compound, space group, theory, result
SnVSe2, P-6m2, r²SCAN, plasma energy ħω_p 3.87 eV; Fermi velocity vF (rms) 6.01 ×10⁵ m/s; ρ0λ product 25.1 ×10⁻¹⁶ Ω m²; lowest plasma frequency ωp 1.96 eV; maximum plasma frequency 4.54 eV; ρλ product along the best axis 20.6 ×10⁻¹⁶ Ω m²
W2MoCr, P4/mmm, r²SCAN, plasma energy ħω_p 5.67 eV; Fermi velocity vF (rms) 6.15 ×10⁵ m/s; ρ0λ product 10.1 ×10⁻¹⁶ Ω m²; lowest plasma frequency ωp 5.66 eV; maximum plasma frequency 5.68 eV; ρλ product along the best axis 10.0 ×10⁻¹⁶ Ω m²
V2P, P-62m, r²SCAN, plasma energy ħω_p 1.66 eV; Fermi velocity vF (rms) 2.13 ×10⁵ m/s; ρ0λ product 39.1 ×10⁻¹⁶ Ω m²; lowest plasma frequency ωp 1.31 eV; maximum plasma frequency 2.21 eV; ρλ product along the best axis 21.7 ×10⁻¹⁶ Ω m²
AuZn, P2_13, r²SCAN, plasma energy ħω_p 6.85 eV; Fermi velocity vF (rms) 10.5 ×10⁵ m/s; ρ0λ product 11.5 ×10⁻¹⁶ Ω m²
SrIrGe2, Cmcm, r²SCAN, plasma energy ħω_p 4.47 eV; Fermi velocity vF (rms) 6.17 ×10⁵ m/s; ρ0λ product 16.1 ×10⁻¹⁶ Ω m²; lowest plasma frequency ωp 3.12 eV; maximum plasma frequency 5.58 eV; ρλ product along the best axis 10.5 ×10⁻¹⁶ Ω m²
La2Pd3Sn2, C2/m, r²SCAN, plasma energy ħω_p 3.57 eV; Fermi velocity vF (rms) 5.38 ×10⁵ m/s; ρ0λ product 21.5 ×10⁻¹⁶ Ω m²; lowest plasma frequency ωp 2.31 eV; maximum plasma frequency 5.05 eV; ρλ product along the best axis 11.3 ×10⁻¹⁶ Ω m²
Tm6Cu16Al7, Fm-3m, r²SCAN, plasma energy ħω_p 2.38 eV; Fermi velocity vF (rms) 2.83 ×10⁵ m/s; ρ0λ product 27.3 ×10⁻¹⁶ Ω m²
SrNi2Zn2, I4/mmm, r²SCAN, plasma energy ħω_p 4.17 eV; Fermi velocity vF (rms) 4.85 ×10⁵ m/s; ρ0λ product 15.2 ×10⁻¹⁶ Ω m²; lowest plasma frequency ωp 3.61 eV; maximum plasma frequency 4.43 eV; ρλ product along the best axis 14.2 ×10⁻¹⁶ Ω m²